Calculated properties

Task: estimate the r2SCAN+rVV10 with HSE06 band edges result for a GaSe/MoSi2N4 heterobilayer.
Answer: electron barrier from the lower sheet into the upper 0.253 eV

Task: estimate the r2SCAN+rVV10 with HSE06 band edges result for trigonal La2O2S(0001) with a full-Heusler Co2FeAl(111) overlayer (remark: this method failed a lab check: a barrier's change between two metals on one substrate).
Answer: electron barrier 1.12 eV and hole barrier 2.97 eV

Task: estimate the r2SCAN+rVV10 result for B1 CdO(100)/trigonal SiO2(01-11).
Answer: work of separation 1.34 J/m², shortest distance across 1.61 Å and interface dipole -1.57 eV

Q: What does r²SCAN give for largely disordered Al3Pb on amorphous HfO2 with 4.5 O/nm² between them (remark: a learned potential made the glass; this method failed its lab check)?
A: The effective work function is 3.539 eV.

Q: What does r2SCAN with HSE06 band edges give for Rh on ZnO(10-10) (remark: this method failed its lab check)?
A: The electron barrier is 0.40 eV and the hole barrier is 2.10 eV.

Q: What does HSE give for Sn substituting for Si at the NiSi(010)/Si(001) interface (1.69 × 10¹⁴ atoms per square centimeter) (remark: an idealized interface; the same calculation in r2SCAN failed its lab check)?
A: The electron barrier is 0.64 eV and the hole barrier is 0.51 eV.

Task: estimate the r2SCAN+rVV10 with HSE06 band edges result for orthorhombic inverse perovskite Sr3SiO(100)/zinc-blende BN(110).
Answer: valence offset (film less substrate) 4.24 eV and conduction offset (film less substrate) -0.87 eV

Q: What does r2SCAN+rVV10 give for hexagonal NdGa2(10-12)/cubic SrZrO3(100)?
A: The shortest distance across is 2.50 Å and the interface dipole is 0.68 eV.

Task: estimate the r2SCAN+rVV10 with HSE06 band edges result for CoAl(110)/BaF2(110) (fluorite type).
Answer: electron barrier 2.88 eV

Q: What does r²SCAN give for Mo on ZnS(001)?
A: The interface energy is 1.47 J/m².

Task: estimate the r2SCAN+rVV10 with HSE06 band edges result for hexagonal MgTe(11-20)/zinc-blende BN(110).
Answer: valence offset (film less substrate) 2.04 eV and conduction offset (film less substrate) -0.64 eV

Q: What does r²SCAN give for a PdGa contact to AlP(110)?
A: The interface energy is 1.18 J/m².

Task: estimate the HSE result for C in place of Ge at the interface of NiGe(010) on Ge(001) (1.55×10¹⁴ per cm²) (remark: an idealized interface; the same calculation in r2SCAN failed its lab check).
Answer: energy relative to the main interface site (in place of Ge, in the interior of Ge) 0.79 eV, energy relative to the main interface site (in place of Ge, in the third atomic layer of Ge) 0.65 eV, energy relative to the main interface site (as an interstitial, in the interface) -0.18 eV, energy relative to the main interface site (in place of Ge, in the first atomic layer of NiGe) 0.00 eV and energy relative to the main interface site (in place of Ge, in the interior of NiGe) 1.42 eV

Task: estimate the r2SCAN+rVV10 result for ML GeS/TiS2.
Answer: unrelaxed work of separation 0.323 J/m², spacing 3.069 Å, work function of the contact 5.914 eV and change of vacuum level on adding the sheet -0.567 eV

Q: What does r2SCAN+rVV10 give for rhombohedral HgIn(10-14)/defect chalcopyrite ZnIn2Se4(100)?
A: The shortest distance across is 2.69 Å and the interface dipole is -1.06 eV.

Task: estimate the r2SCAN+rVV10 with HSE06 band edges result for tetragonal Ba3In2O6(001)/t-ZrO2(001).
Answer: valence offset (film less substrate) 1.63 eV and conduction offset (film less substrate) -1.95 eV